Simulation summary

revTPSS gives Pb3Si4Ge7 in Cm (on the lattice of Sn3Si4Ge7) a DOS within ~0.4 eV of EF of 0.111 states/eV per atom.
DFT (PBE) predicts that Co3S4 in Fd-3m has a DOS within ~0.4 eV of EF of 0.663 states/eV per atom.
DFT (PBEsol) gives Sr2FeO3Cl in P4/nmm (spins ferromagnetic) (remark: doubtful) a DOS within ~0.4 eV of EF of 0.281 states/eV per atom and a DOS spin polarization near EF of -57.49 %.
DFT-LDA predicts that Se₄TaTe₄W₃ in Pmm2 has a DOS within ~0.4 eV of EF of 0.266 states/eV per atom.
DFT (PBE) predicts that WGe in P213 (on the lattice of RuGe) has a DOS within ~0.4 eV of EF of 0.568 states/eV per atom and a highest Γ-point phonon frequency of the simulation cell of 319.9 cm-1.
DFT (PBE) predicts that Mo₂N₃W in C2/m (+6.75% shear strain between [001] and [010]) has a DOS within ~0.4 eV of EF of 0.472 states/eV per atom, an elastic strain energy of 32.81 meV atom⁻¹ and a shear stress of 15.30 GPa.
PW91 predicts that N₃Nb₂Ti in P2/m (on the lattice of Hf2TiN3) has a DOS within ~0.4 eV of EF of 0.533 states/eV per atom.
PBE+D3(BJ) gives HfNbS₈Sn₂ in Cm (-0.5% biaxial strain in the (100) plane) a DOS within ~0.4 eV of EF of 0.214 states/eV per atom, an elastic strain energy of 0.561 meV atom⁻¹ and a mean in-plane stress (negative in compression) of -0.697 GPa.
r2SCAN meta-GGA predicts that Al₁₀NbW in R3̄ (-1% uniaxial strain along [0001]) has a DOS within ~0.4 eV of EF of 0.192 states/eV per atom, an elastic strain energy of 1.324 meV atom⁻¹ and an axial stress under uniaxial loading (tensile positive) of -2.759 GPa.
RPBE predicts that L12 MnZn₃ (spins alternating (110) planes) has a DOS within ~0.4 eV of EF of 0.443 states/eV per atom and a largest local magnetic moment (spin contribution) of 3.080 μB. Experiment gives MnZn3 (α) an ordered moment of 2.5 μB (for Mn, neutron diffraction).
DFT (PBE) predicts that Al₅Cu₅Ru₂ in R3 (+1% biaxial strain in the (0001) plane) has a DOS within ~0.4 eV of EF of 0.446 states/eV per atom, an elastic strain energy of 1.841 meV atom⁻¹ and a mean in-plane stress (negative in compression) of 2.212 GPa.
SCAN gives ordered TiNiGe₀.₅Si₀.₅ in P2₁/m (remark: doubtful: the average over energy may be far from the value at the Fermi level itself, and can even change the other way) a DOS within ~0.4 eV of EF of 0.485 states/eV per atom.
WC gives N₆Nb₅V in P6̄m2 (+2% biaxial strain in the (11-20) plane) a DOS within ~0.4 eV of EF of 0.275 states/eV per atom.
r2SCAN meta-GGA predicts that Ge₁₀SiSn in Pm (+2.25% shear strain between [001] and [010]) has a DOS within ~0.4 eV of EF of 0.032 states/eV per atom, an elastic strain energy of 1.732 meV atom⁻¹ and a shear stress of 1.046 GPa.
DFT-LDA predicts that RhCu in P-6m2 has a DOS within ~0.4 eV of EF of 1.270 states/eV per atom and a largest local magnetic moment (spin contribution) of 0.000 μB.
LAK gives elemental antimony in P4/mmm a DOS within ~0.4 eV of EF of 0.500 states/eV per atom.
DFT-LDA predicts that AlCoCu in Pm (at 2.5 GPa) has a DOS within ~0.4 eV of EF of 0.844 states/eV per atom, a DOS spin polarization near EF of -25.90 % and a largest local magnetic moment (spin contribution) of 0.695 μB.
DFT-LDA predicts that ordered Si₁.₅Ge₀.₅C in P3m1 has a DOS within ~0.4 eV of EF of 0.213 states/eV per atom.
r²SCAN+rVV10 predicts that ordered PtS₀.₂Se₁.₂Te₀.₆ in P3m1 (+1% biaxial strain in the (0001) plane) has a DOS within ~0.4 eV of EF of 0.322 states/eV per atom.
rev-vdW-DF2 predicts that As₃B₅GaN₃ in P3m1 (at 4.5 GPa) has a DOS within ~0.4 eV of EF of 0.121 states/eV per atom.
WC gives MoN₇Ti₃Zr₃ in Cm a DOS within ~0.4 eV of EF of 0.449 states/eV per atom.
revTPSS gives lautite (AsCuS) (-1% biaxial strain in the (001) plane) a DOS within ~0.4 eV of EF of 0.086 states/eV per atom.
DFT (PBEsol) predicts that C₃Mo₂W in P6̄m2 has a DOS within ~0.4 eV of EF of 0.205 states/eV per atom.
r2SCAN meta-GGA predicts that Ag₁₁NiSbSn₃ in Pm has a DOS within ~0.4 eV of EF of 0.294 states/eV per atom.
TPSS predicts that Pb3HfNb2O9 in Cmmm (+1% biaxial strain in the (100) plane) has a DOS within ~0.4 eV of EF of 0.301 states/eV per atom.
DFT (PBE) predicts that CGe₇Pb₂Si₆ in P3m1 (at 1.5 GPa) has a DOS within ~0.4 eV of EF of 0.199 states/eV per atom.
GFN1-xTB (tight binding) predicts that C₇Ge₅ in Cm (-1.5% biaxial strain in the (010) plane) has a DOS within ~0.4 eV of EF of 0.152 states/eV per atom.
rev-vdW-DF2 predicts that pyrite-type platinum diantimonide in Pa3̄ has a DOS within ~0.4 eV of EF of 0.206 states/eV per atom.
DFT (PBE) gives CoFe₃Ni₂ in C2/m (+1% biaxial strain in the (001) plane) a DOS within ~0.4 eV of EF of 0.952 states/eV per atom, a DOS spin polarization near EF of -44.12 %, a largest local magnetic moment (spin contribution) of 2.664 μB, an elastic strain energy of 1.750 meV atom⁻¹ and a mean in-plane stress (negative in compression) of 2.292 GPa.
GFN1-xTB (tight binding) predicts that Mo₃ReS₈ in Imm2 (remark: doubtful: it relaxed to a cell whose proportions differ from the given one's by over 8%) has a DOS within ~0.4 eV of EF of 0.229 states/eV per atom, a G_Hill of 19.52 GPa, a VRH Young's modulus of 52.01 GPa and a νH of 0.332.
PBE+D3(BJ) predicts that VSn3S8 in P2/m has a DOS within ~0.4 eV of EF of 0.323 states/eV per atom, a DOS spin polarization near EF of 49.26 % and a largest local magnetic moment (spin contribution) of 0.770 μB.
vdW-DF predicts that ordered Hf₀.₅Ti₀.₅Si in Pmc2₁ (+4.5% biaxial strain in the (001) plane, other dimensions held) has a DOS within ~0.4 eV of EF of 0.387 states/eV per atom.